Simulation summary

[r2SCAN] a-InGaO (In:Ga = 1:1), H atom (neighbours Ga at 1.64 Å (which has 3 O), In at 1.91 Å (4 O); nearest O at 2.29 and 2.40 Å) at an O vacancy holding one H (charge -1; as H on metal; the missing O was bonded to 1 In and 3 Ga; nearest metals In at 1.5 Å, Ga at 1.7 Å, Ga at 2.1 Å, Ga at 2.7 Å and Ga at 3.0 Å) (remark: such values missed their lab check, which had only other elements; a learned potential made the glass; metals trap two of the electrons, and in HSE06 such forms are almost never as stable as charge +1; includes a lasting rearrangement of the glass): nuclear quadrupole coupling constant C_Q of ²H = 0.074 MHz, quadrupolar asymmetry = 0.39